Calculated properties

## MgOsO4, (010) film, about 13 Å thick ({110} on the underlying tetragonal axes), with Se for the outermost O
TASK results
remark: doubtful
work function: 5.26 eV

## Ca2 In1 Ir2 Sn3 [No. 8]
DFT (PBEsol) results
remark: without LO-TO splitting
top optical phonon: 201 cm⁻¹

## epsilon-Ti2N [P42/mnm], (110) surface, 10.4 Å film
hybrid DFT (HSE06) results
work function: 3.58 eV

## Co1 Mn2 Sn1 [No. 216], Zn at the Mn position (ZnMn) (next to 4 Co and 4 Mn), 1 of 16 replaced
DFT (PBEsol) results
remark: doubtful: the cells may be in different spin or electronic states, so their differences needn't come from the stated change
lattice constant a: 5.957 Å
mean distance from the doped site to its 8 nearest neighbours: 2.612 Å
change in volume per atom: 2.047 %

## Hf2 Mg3 [No. 166], (11-20) facet, 6.3 Å thick film
DFT (r2SCAN) results
work function: 3.32 eV

## 2H beta-GaSe, Ge at the Se position (GeSe), 1 of 16 replaced
optB86b-vdW results
remark: doubtful: it includes the strain energy of another functional's geometry
substitution energy: 2.49 eV

## Ca3 Ge2 In3 Rh1, (10-10)-oriented film, around 13 Å in thickness, indices relative to the ordered structure's axes, outermost Ca exchanged for Ba
optPBE-vdW results
density of states within about 0.2 eV of the Fermi level: 0.634 states/eV per atom

## Ba2 Fe1 Nb1 O6 [No. 123], neutral Fe vacancy (VFe), 40-atom host supercell, chemical potentials taken from the elemental phases
hybrid DFT (HSE06) results
remark: not the ground state; doubtful: it includes the strain energy of another functional's geometry
defect formation energy: 5.75 eV

## B2 Cu2 O6 Sr1 [No. 140], neutral O interstitial (O(i)), 44 atoms/cell
r2SCAN+D3(BJ)-ATM results
remark: not the ground state; doubtful: the moment doesn't fit the electron count, so bands are partly filled on this k-mesh
net spin moment of the cell: 7.5 μB
largest spin moment on one atom: 0.888 μB

## Mg2TiO4 [P4122]
hybrid DFT (HSE06) results
remark: doubtful: it includes the strain energy of another functional's geometry
energy of formation: -3.06 eV per atom
expt.: Mg2TiO4 (Fd-3m): formation enthalpy -2163.3 kJ/mol (298 K)

## Y3MnAl3Si2 [P-62m]
DFT (PBEsol) results
remark: not the ground state
lowest optical phonon at the zone centre (negative if imaginary): 130.7 cm⁻¹

## NiAs-type PdTe, (11-20) facet, 12.5 Å thick film
vdW-DF3-opt1 results
density of states within about 0.2 eV of the Fermi level: 0.472 states/eV per atom

## Co1 Rh2 Se6, (100)-oriented film, around 9 Å in thickness, indices relative to the ordered structure's axes, outermost Se exchanged for S
DFT (r2SCAN) results
work function: 5.25 eV

## O6 U1 V2 [No. 162]
rVV10+U results
largest spin moment on one atom: 1.137 μB

## CoPd3 [R-3m], (11-20) surface, 5.4 Å film
GAM results
work function: 4.59 eV

## Al1 C1 In1 Sc2 [No. 123]
SevenNet-l3i5 (machine-learned potential) results
elastic constant C44: 52.74 GPa
Poisson's ratio (Hill average): 0.288

## Al22 Ga2 Hf9 Sc3 [No. 1], middle pair
hybrid DFT (HSE06) results
density of states within about 0.4 eV of the Fermi level: 0.274 states/eV per atom

## Ca1 Cu4 In1 [No. 216]
hybrid DFT (HSE06) results
density of states within about 0.4 eV of the Fermi level: 0.311 states/eV per atom

## Co3Zn2Ge2 [R-3m], (0001) surface, 6.4 Å film
TASK results
calculated band gap: 0.00 eV

## Au4 Ta1 [No. 12], Cd at the Au position (CdAu) (site 2 of 2), 1 of 24 replaced
DFT (r2SCAN) results
lattice constant a: 8.950 Å
lattice constant b: 4.260 Å
lattice constant c: 6.298 Å
mean distance from the doped site to its 12 nearest neighbours: 2.930 Å
change in volume per atom: 0.618 %

## ordered NaBr0.2I0.8 [No. 139], (110) facet, 12.7 Å thick film
DFT (LDA) results
remark: doubtful: it includes the strain energy of another functional's geometry
surface energy: 0.19 J/m²

## Ba2 Ca4 Sr3 [No. 12], (001) facet, 8.6 Å thick film
r2SCAN+SOC results
density of states within about 0.2 eV of the Fermi level: 1.407 states/eV per atom

## C2 La2 N4 O1 [No. 15], P at the O position (PO), 1 of 6 replaced
DFT (r2SCAN) results
net spin moment of the cell: 1 μB
largest spin moment on one atom: 0.530 μB

## Ti7Co6 [R-3m]
DFT (r2SCAN) results
lattice constant a: 4.909 Å
lattice constant c: 24.60 Å